DFT results

r²SCAN+rVV10 with HSE06 band edges run on I4/mmm Sr4As2O(001) covered by P-3m1 ZrTe2(0001) (remark: this method failed a lab check: a barrier's change between two metals on one substrate) finished: Φ_Bn = 1.63 eV, Φ_Bp = 0.120 eV